Simulation summary

compound  symmetry  system  functional  remark  ΔE vs. R3m order [meV atom⁻¹]
orthorhombic ordered GaP₀.₅Sb₀.₅  Ima2  -  r²SCAN  -  -6.359
rhombohedral Sc₄Y₃N₇  R-3m  R-3m chemical order, 43% hetero-pairs  LDA  doubtful: it includes the strain energy of another functional's geometry  -1.236